Computed values

At the r2SCAN meta-GGA level, Pd₆Ge₂Si (P-6) ((0001)-plane biaxial strain: +0.5%) shows an a of 6.637 angstrom, a lattice constant c of 3.509 angstrom, a crystal density of 10.07 g/cm³, an average nearest-neighbour interatomic distance of 2.483 angstrom, a min. Pd–1NN distance of 2.425 angstrom and a distance from Pd to its farthest first-shell neighbor of 2.993 angstrom.
According to PBE+D3(BJ), GeSSe (P3m1) has an a of 3.512 angstrom, a lattice constant c of 5.842 angstrom, a crystal density of 4.888 g/cm³ and an average nearest-neighbour interatomic distance of 2.480 angstrom. Experimentally, GeSSe (β) has a density of 3.6 g/cm³ (phase obtained by shock compression).
At the DFT (PBEsol) level, Li₂NbBiO₆ (R3) ((0001)-plane biaxial strain: +2%) shows an a of 5.493 angstrom, a lattice constant c of 30.54 angstrom, a crystal density of 5.141 g/cm³, an average nearest-neighbour interatomic distance of 1.964 angstrom, a min. O–1NN distance of 1.848 angstrom and a distance from O to its farthest first-shell neighbor of 2.332 angstrom.
At the r2SCAN meta-GGA level, AuGa₃ (Pm-3n) (at p = 5 GPa) shows an a of 5.106 angstrom, a crystal density of 10.13 g/cm³, an average nearest-neighbour interatomic distance of 2.629 angstrom, a min. Au–1NN distance of 2.855 angstrom, a distance from Au to its farthest first-shell neighbor of 2.855 angstrom and a relative volume change of -5.703 %.
According to DFT (PBEsol), Li₂TaNbO₆ (R-3) (uniaxial strain ∥ [1-100]: -2%) has an a of 5.092 angstrom, a lattice constant c of 13.82 angstrom, a crystal density of 6.095 g/cm³, an average nearest-neighbour interatomic distance of 1.966 angstrom, a min. Ta–1NN distance of 1.979 angstrom and a distance from Ta to its farthest first-shell neighbor of 1.986 angstrom.
At the r2SCAN meta-GGA level, ZnCd₂WN₄ (Pc) shows an a of 5.613 angstrom, a cell parameter along the b axis of 5.883 angstrom, a lattice constant c of 8.877 angstrom, a crystal density of 7.704 g/cm³, an average nearest-neighbour interatomic distance of 1.991 angstrom and a conventional unit cell angle β of 128.8 deg.
According to DFT (PBEsol), Ti₂Si₃C₃Sn₂ (P3m1) has an a of 3.131 angstrom, a lattice constant c of 17.88 angstrom, a crystal density of 4.963 g/cm³ and an average nearest-neighbour interatomic distance of 2.102 angstrom.
At the DFT (PBE) level, TaOS (Cmmm) (at p = 2 GPa) shows an a of 6.763 angstrom, a cell parameter along the b axis of 8.556 angstrom, a lattice constant c of 3.200 angstrom, a crystal density of 8.214 g/cm³, an average nearest-neighbour interatomic distance of 2.185 angstrom and a min. Ta–1NN distance of 2.052 angstrom.